Computed values

When RuO4 adsorbed on a full inhibitor layer of 1,2,4-triazole (bound by triazole + OH* → C2H2N3* + H2O; 3.4 per nm²), less one molecule per cell, on non-crystalline SiO2 with 4.1 surface OH groups per square nanometer (supercell area of 1.45 nm²) is calculated with transition-state theory on r²SCAN+rVV10 (remark: not checked against measurements; one patch of a glass that a learned potential made; the slab has a lower form; with estimated vibrations), the Arrhenius desorption activation energy of the intact molecule at 250 °C is 0.43 eV, the log10 A (s⁻¹), molecular desorption, 250 °C is 15.4, the log10 of the first-order rate constant for molecular desorption in s⁻¹ at 150 °C is 10.3, the log10 of the first-order rate constant for molecular desorption in s⁻¹ at 250 °C is 11.3 and the log10 of the first-order rate constant for molecular desorption in s⁻¹ at 350 °C is 11.9.